DFT results

Task: estimate the DFT-HSE06 result for rhombohedral Al4TiO8 (space group R-3m, rhombohedral).
Answer: net magnetization 0.00 μB/atom

Task: estimate the DFT-r2SCAN result for AuSn5Ge (space group P3m1).
Answer: volume 30.8 A^3/atom

Q: What does DFT-r2SCAN give for the rhombohedral AgTeO3(10-14) surface (space group R3, rhombohedral) (remark: perhaps lowered by a distortion)?
A: The surface energy per unit area is 0.16 J/m2.

Task: estimate the DFT-r2SCAN result for the tetragonal Co8Si(100) surface (space group I4/mmm, tetragonal).
Answer: surface energy per unit area 2.41 J/m2